Calculated properties

Within PBE, half-Heusler AuMgSn (F-43m, #216) is found to have a bulk modulus of 68 GPa. antiperovskite Ca3PbO (Pm-3m) (at 3 GPa) was studied in PBE, where its lowest optical phonon at the zone centre (negative if imaginary) equals 102.1 cm⁻¹.